MoOCl₄(ads) on Mo(110) was studied in detailed balance with unit sticking on r2SCAN+rVV10//rev-vdW-DF2 (remark: the same calculation in rev-vdW-DF2 missed its lab check on binding energies; some starts fell apart, so it may be short-lived), where its log10 of the desorption rate constant in s⁻¹ (200 °C) equals -54.3, its log10 of the desorption rate constant in s⁻¹ (300 °C) equals -41.8 and its log10 of the desorption rate constant in s⁻¹ (400 °C) equals -33.1.

CH3C(CH2)NC(CH3)NCCH2 adsorbed on Ni-terminated δ-Ni2Si(100) (axes b < a < c) was studied in detailed balance with unit sticking on optB88-vdW//rev-vdW-DF2 (remark: the same calculation in rev-vdW-DF2 missed its lab check on binding energies), where its log10 of the desorption rate constant in s⁻¹ (200 °C) equals -14.4, its log10 of the desorption rate constant in s⁻¹ (300 °C) equals -8.1 and its log10 of the desorption rate constant in s⁻¹ (400 °C) equals -3.7.

SiH3I adsorbed on Si-terminated TiSi(210) (axes b < c < a) was studied in detailed balance with unit sticking on rev-vdW-DF2 (remark: this method missed its lab check on binding energies), where its log10 of the desorption rate constant in s⁻¹ (200 °C) equals -1.8, its log10 of the desorption rate constant in s⁻¹ (300 °C) equals 1.4 and its log10 of the desorption rate constant in s⁻¹ (400 °C) equals 3.7.

SiFI₃ on the Si-terminated (101̄2) surface of NbSi₂ was studied in detailed balance with unit sticking on rev-vdW-DF2 (remark: this method missed its lab check on binding energies), where its log10 of the desorption rate constant in s⁻¹ (200 °C) equals 9.8, its log10 of the desorption rate constant in s⁻¹ (300 °C) equals 11.0 and its log10 of the desorption rate constant in s⁻¹ (400 °C) equals 11.9.

Within detailed balance with unit sticking on rev-vdW-DF2, dmbd adsorbed on Ru(10-11) (dmbd: 2,3-dimethylbutadiene) (remark: this method missed its lab check on binding energies) is found to have a log10 of the desorption rate constant in s⁻¹ (200 °C) of -10.8, a log10 of the desorption rate constant in s⁻¹ (300 °C) of -5.7 and a log10 of the desorption rate constant in s⁻¹ (400 °C) of -2.1.

CH₃CN(ads) on Cu(111) was studied in detailed balance with unit sticking on rev-vdW-DF2 (remark: this method missed its lab check on binding energies), where its log10 of the desorption rate constant in s⁻¹ (200 °C) equals 10.6, its log10 of the desorption rate constant in s⁻¹ (300 °C) equals 11.3 and its log10 of the desorption rate constant in s⁻¹ (400 °C) equals 11.7.

Within detailed balance with unit sticking on r2SCAN+rVV10//rev-vdW-DF2, MeCpH adsorbed on Si-terminated PtSi(011) (axes b < a < c) (MeCpH: 1-methylcyclopentadiene) (remark: the same calculation in rev-vdW-DF2 missed its lab check on binding energies) is found to have a log10 of the desorption rate constant in s⁻¹ (200 °C) of -7.6, a log10 of the desorption rate constant in s⁻¹ (300 °C) of -3.1 and a log10 of the desorption rate constant in s⁻¹ (400 °C) of 0.1.

Within detailed balance with unit sticking on optB88-vdW//rev-vdW-DF2, SiCl₃I on the Si-terminated (111) surface of NiSi₂ (remark: the same calculation in rev-vdW-DF2 missed its lab check on binding energies) is found to have a log10 of the desorption rate constant in s⁻¹ (200 °C) of 10.8, a log10 of the desorption rate constant in s⁻¹ (300 °C) of 11.7 and a log10 of the desorption rate constant in s⁻¹ (400 °C) of 12.4.

AlCl3 adsorbed on Al-terminated Al3Ta(110) was studied in detailed balance with unit sticking on rev-vdW-DF2 (remark: this method missed its lab check on binding energies), where its log10 of the desorption rate constant in s⁻¹ (200 °C) equals -7.3, its log10 of the desorption rate constant in s⁻¹ (300 °C) equals -3.2 and its log10 of the desorption rate constant in s⁻¹ (400 °C) equals -0.4.

Al(CH3)2Cl adsorbed on Al-terminated θ-CuAl2(001) was studied in detailed balance with unit sticking on optB88-vdW//rev-vdW-DF2 (remark: the same calculation in rev-vdW-DF2 missed its lab check on binding energies), where its log10 of the desorption rate constant in s⁻¹ (200 °C) equals 3.1, its log10 of the desorption rate constant in s⁻¹ (300 °C) equals 5.5 and its log10 of the desorption rate constant in s⁻¹ (400 °C) equals 7.1.

SiBr₂Cl₂ adsorbed on Si-terminated t-WSi₂(112) was studied in detailed balance with unit sticking on r2SCAN+rVV10//rev-vdW-DF2 (remark: the same calculation in rev-vdW-DF2 missed its lab check on binding energies), where its log10 of the desorption rate constant in s⁻¹ (200 °C) equals 12.3, its log10 of the desorption rate constant in s⁻¹ (300 °C) equals 13.0 and its log10 of the desorption rate constant in s⁻¹ (400 °C) equals 13.5.

Within detailed balance with unit sticking on r2SCAN+rVV10//rev-vdW-DF2, CH3CHCHC(CH3)O adsorbed on Al/Sc-terminated Al3Sc(111) (remark: the same calculation in rev-vdW-DF2 missed its lab check on binding energies) is found to have a log10 of the desorption rate constant in s⁻¹ (200 °C) of -6.1, a log10 of the desorption rate constant in s⁻¹ (300 °C) of -1.8 and a log10 of the desorption rate constant in s⁻¹ (400 °C) of 1.3.

Al(CH₃CH(CH₂)CH₃)2(acac) adsorbed on the Al/Ni-terminated NiAl(110) surface (acac: acetylacetonate) was studied in detailed balance with unit sticking on rev-vdW-DF2 (remark: this method missed its lab check on binding energies), where its log10 of the desorption rate constant in s⁻¹ (200 °C) equals 8.7, its log10 of the desorption rate constant in s⁻¹ (300 °C) equals 10.9 and its log10 of the desorption rate constant in s⁻¹ (400 °C) equals 12.4.

Within detailed balance with unit sticking on rev-vdW-DF2, SiHCl₃ on Ni/Si-terminated NiSi(111) (remark: this method missed its lab check on binding energies) is found to have a log10 of the desorption rate constant in s⁻¹ (200 °C) of 12.2, a log10 of the desorption rate constant in s⁻¹ (300 °C) of 12.7 and a log10 of the desorption rate constant in s⁻¹ (400 °C) of 13.1.

Within detailed balance with unit sticking on optB88-vdW//rev-vdW-DF2, CH₃NHCCH on Al/Co-terminated CoAl(110) (remark: the same calculation in rev-vdW-DF2 missed its lab check on binding energies) is found to have a log10 of the desorption rate constant in s⁻¹ (200 °C) of -15.1, a log10 of the desorption rate constant in s⁻¹ (300 °C) of -9.3 and a log10 of the desorption rate constant in s⁻¹ (400 °C) of -5.3.

CH₃OH on the Si-terminated (101̄2) surface of TaSi₂ was studied in detailed balance with unit sticking on rev-vdW-DF2 (remark: this method missed its lab check on binding energies), where its log10 of the desorption rate constant in s⁻¹ (200 °C) equals 10.8, its log10 of the desorption rate constant in s⁻¹ (300 °C) equals 11.7 and its log10 of the desorption rate constant in s⁻¹ (400 °C) equals 12.3.